Computed values

orthorhombic hafnium zirconium titanium oxide (Hf₂ZrTiO₈) (space group Amm2, no. 38) by PBE -> heat of formation -3.30 eV/atom
orthorhombic LuRe₂SiC (space group Cmcm, no. 63) by PBEsol (remark: doubtful: it includes the strain energy of another functional's geometry) -> heat of formation -0.43 eV/atom
tetragonal GaAl₆BN₈ (space group P4̄2m, no. 111) by PBE -> heat of formation -1.15 eV/atom
CuAu-I-type PtMn by LDA (remark: not the ground state; doubtful: it relaxed to a cell whose proportions differ from the given one's by over 8%) -> heat of formation -0.07 eV/atom